First-principles data

1. NiCu4Ga (C2/m): DFT-r2SCAN magnitude of C_Q(Ga) 14.0 MHz, highest-frequency Ga NQR line 7.03 MHz
2. Ca2GdBiO6 (R3): r²SCAN shifted to the HSE06 gap long-wavelength refractive index 2.00, optical dielectric constant 4.00, n(589 nm) 2.06, static electronic birefringence 0.035, double refraction for 589 nm light 0.037, ν_d 20